Calculated properties

- CoAl (space group Pm-3m), free-standing 1.4 nm thick (110) film, 7 atomic layers: DFT (PBEsol) (remark: not checked against measurements) energy per atom relative to the bulk crystal at 0 K 0.242 eV atom⁻¹, excess energy per unit nominal surface area at 0 K 2.41 J/m²
- NiSi (space group Pnma), free-standing 0.56 nm thick (001) film, 8 atomic layers, both faces Si-terminated and cut 0.59 Å above the next Ni layer: PBEsol on rescaled r2SCAN geometries (remark: not checked against measurements) energy per atom relative to the bulk crystal at 0 K 0.565 eV atom⁻¹, excess energy per unit nominal surface area at 0 K 2.13 J/m²
- Pt (platinum) (space group #225), free-standing 1.25 nm diameter [100] nanowire, 32 atoms/cell: RPBE on rescaled PBEsol geometries (remark: not checked against measurements) energy per atom relative to the bulk crystal at 0 K 0.542 eV atom⁻¹, excess energy per unit nominal surface area at 0 K 1.74 J/m²
- Cu (copper) (space group #225), free-standing 0.76 nm diameter [110] nanowire, 10 atoms/cell: r2SCAN meta-GGA (remark: not checked against measurements) energy per atom relative to the bulk crystal at 0 K 0.695 eV atom⁻¹, excess energy per unit nominal surface area at 0 K 1.85 J/m²
- Ni2Si (dinickel silicide) (space group #62), free-standing 0.57 nm diameter [010] nanowire, 9 atoms/cell, cell formula Ni6Si3: PBEsol on rescaled r2SCAN geometries (remark: not checked against measurements) energy per atom relative to the bulk crystal at 0 K 1.182 eV atom⁻¹, excess energy per unit nominal surface area at 0 K 2.56 J/m²
- TiN (titanium mononitride) (space group #225), free-standing 0.59 nm diameter [100] nanowire, 12 atoms/cell, cell formula Ti6N6: PBEsol on rescaled r2SCAN geometries (remark: not checked against measurements) energy per atom relative to the bulk crystal at 0 K 0.820 eV atom⁻¹, excess energy per unit nominal surface area at 0 K 2.05 J/m²
- W (tungsten) (space group #229), free-standing 1.65 nm diameter [111] nanowire, 37 atoms/cell: r2SCAN meta-GGA (remark: not checked against measurements) energy per atom relative to the bulk crystal at 0 K 0.892 eV atom⁻¹, excess energy per unit nominal surface area at 0 K 3.70 J/m²
- TiSi (space group Pnma), free-standing 0.55 nm diameter [001] nanowire, 8 atoms per repeat, as Ti4Si4: PBEsol on rescaled r2SCAN geometries (remark: not checked against measurements; the density wasn't fully converged) energy per atom relative to the bulk crystal at 0 K 1.457 eV atom⁻¹, excess energy per unit nominal surface area at 0 K 2.19 J/m²